Simulation summary

Na2BiSbSe4 in P21/m
functional: r2SCAN meta-GGA
ε_inf: 9.59
lowest zone-center optical phonon frequency: 37 cm^-1
top of the phonon spectrum at Γ with the LO–TO correction applied: 205 cm^-1
average frequency ω_avg of the polar lattice vibrations: 51 cm^-1

BaO in P4/nmm
functional: HSE06 hybrid DFT
calculated bandgap: 4.82 eV
expt.: BaO (Fm-3m): band gap 4.2 eV (single crystal)

orthorhombic HgCd2Te2Se in #36, (1 1 0) facet
functional: r2SCAN+rVV10
surface energy γ: 0.29 J m⁻²

cubic Ti2ReOs in #225
functional: GGA-PBEsol
mean atomic volume: 14.5 A^3/atom

tetragonal Cu4Ge9O20 in #88
functional: r2SCAN+U
net magnetization: 0.00 μ_B/atom

monoclinic FeAl2V3O12 in #12
functional: r2SCAN+U
G: 75 GPa
modulus of elasticity in tension: 194 GPa

orthorhombic Zn4Si10O23F2 in #18
functional: r2SCAN meta-GGA
mass density: 2.86 g/cm³
formation energy ΔE_cp relative to the most competing phases: 30 meV atom⁻¹
E_coh: 5.82 eV atom⁻¹

pyrite-type magnesium ditelluride
functional: r2SCAN+rVV10
bulk elastic modulus: 44 GPa

trigonal TlSc2PS2 in #164
functional: r2SCAN meta-GGA
formation energy from the elements: -1.62 eV atom⁻¹

rhombohedral NaTl3Cl4 in #160
functional: r2SCAN+rVV10
mass density: 5.47 g/cm³
E_coh: 3.05 eV atom⁻¹

inverse Heusler Fe2CoSi in #216
functional: r2SCAN meta-GGA
formation energy from the elements: -0.32 eV atom⁻¹

cubic Ni2In2O7 in #227, temperature: 300
functional: r2SCAN+U
lattice thermal conductivity along the most conductive direction at 300 K (BTE, r2SCAN+U): 7.56 W m-1 K-1
r2SCAN+U BTE mean phonon thermal conductivity at 300 K neglecting phonon-isotope scattering: 7.58 W m-1 K-1
relative weight of four-phonon processes in the scattering of heat-conducting phonons at 300 K (r2SCAN+U Boltzmann transport): 12.3 %
phonon mean free path at 50% cumulative lattice thermal conductivity at 300 K (BTE, r2SCAN+U): 57.2 nm
BTE-calculated LTC along the a axis at 300 K using r2SCAN+U: 7.56 W m-1 K-1
b-axis lattice thermal conductivity κ_l at T = 300 K from Boltzmann transport theory at the r²SCAN+U level: 7.56 W m-1 K-1

HfNb3C4 in P-3m1
functional: r2SCAN meta-GGA
net transport spin polarization along the majority-spin direction: 0.00 %
minimum plasma energy ħω_p over all directions: 3.47 eV
plasma frequency maximized over polarization directions: 3.69 eV
ρλ figure of merit: 14.6 10⁻¹⁶ Ω m²
best-axis ρλ product: 13.1 10⁻¹⁶ Ω m²
ρ_0λ along the worst transport axis: 15.5 10⁻¹⁶ Ω m²

SrTl4Te in Cmcm
functional: GGA-PBEsol
formation energy from the elements: -0.48 eV atom⁻¹

AcAs in Fm-3m
functional: HSE06 hybrid DFT
net magnetization: 0.00 μ_B/atom

orthorhombic Tl2Ti2GeMoO10 in #33
functional: r2SCAN+U
calculated bandgap: 2.61 eV

RbSc5Te8 in C2/m
functional: HSE06 hybrid DFT
mean atomic volume: 32.0 A^3/atom

tetragonal Sr3V2MoO9 in #123
functional: r2SCAN meta-GGA
reflectance difference between polarizations at 633 nm: 47 points
⟨ε_2^inter⟩ (λ = 800–2500 nm): 4.5
⟨σ_abs⟩/V over the 700–1350 nm band for a small sphere in H₂O: 30.3 μm² per μm³
⟨σ_abs⟩/V over the 400–700 nm band for a small sphere in H₂O: 10.1 μm² per μm³

Zn3Te2S in Cmc21
functional: a fit to the RPA's screening (on r2SCAN's bands)
inverse screening length: 1.20 Å⁻¹

orthorhombic La2BiO2 in #72, temperature: 300, bands: hse06, doping: 20
functional: r2SCAN's bands fitted to HSE06's (with spin-orbit coupling)
E_g used (HSE06+SOC, < 0 for band overlap): 0.19 eV

triclinic Ca2Re8BeB7 in #1
functional: GGA-PBEsol
G: 126 GPa
modulus of elasticity in tension: 323 GPa

monoclinic Mg5ZnSb4 in #6
functional: r2SCAN meta-GGA
formation energy from the elements: -0.42 eV atom⁻¹

hexagonal MoAl2 in #180
functional: r2SCAN meta-GGA
mean atomic volume: 15.2 A^3/atom

BiCuSe2 in Pnma, temperature: 300
functional: r2SCAN+rVV10
lattice thermal conductivity along the c axis at 300 K (BTE, r2SCAN): 0.80 W m-1 K-1